Calculated properties

InGaZnO4 quenched into the amorphous state at 270 K ps⁻¹, O atom (bonded to 3 In and 1 Zn; 2.56 Å from the defect) at an O vacancy holding two H (charge +2; as one H on metal and a hydroxyl; the missing O was bonded to 1 In, 1 Ga and 2 Zn; nearest metals Ga at 1.8 Å, Zn at 2.1 Å, In at 2.3 Å, Zn at 2.5 Å and Zn at 3.3 Å)
functional: HSE06 on r2SCAN geometries
remark: such values missed their lab check; a learned potential made the glass
oxygen-17 quadrupolar coupling C_Q: 2.04 MHz